Computed values

HfW (space group Pm-3m) was studied in PBE (remark: doubtful: it includes the strain energy of another functional's geometry), where its formation energy equals 0.22 eV per atom. Within PBEsol, Ge2 Ni3 Pt1 Si2 (space group Amm2) (remark: doubtful: it includes the strain energy of another functional's geometry) is found to have a formation energy of -0.40 eV per atom. ordered Ti0.75Zr0.25O2 (space group Pmm2) was studied in PBEsol (remark: doubtful), where its formation energy equals -3.13 eV per atom. Ga4 Zn1 (space group Ccce) was studied in r2SCAN (remark: doubtful), where its formation energy equals 0.09 eV per atom. Within WC, Ba1 Hf2 O6 Pb1 (space group P4/mmm) is found to have a formation energy of -3.22 eV per atom. Within SevenNet-l3i5 (machine-learned potential), Bi1 Hg1 O2 (space group P63/mmc) is found to have a formation energy of -0.63 eV per atom. CrFeCo2P2 (space group P-62m) was studied in PET-OMat-S (machine-learned potential), where its formation energy equals -0.55 eV per atom. Ge1 Pt6 Si2 (space group P-62m) was studied in optB88-vdW (remark: doubtful: it includes the strain energy of another functional's geometry), where its formation energy equals -0.41 eV per atom.